Computed values

With scalar-relativistic r2SCAN, we obtain for a pair of neutral K and I atoms in vacuum (lowest state found, V(r)/(Z_1Z_2e²/4πε_0r)) (remark: not checked against measurements) a screening function of the repulsive pair potential at 0.25 Å of 0.179, a screening function of the repulsive pair potential at 0.3 Å of 0.141, a screening function of the repulsive pair potential at 0.35 Å of 0.111, a screening function of the repulsive pair potential at 0.4 Å of 0.0889, a screening function of the repulsive pair potential at 0.45 Å of 0.0729 and a screening function of the repulsive pair potential at 0.5 Å of 0.0609.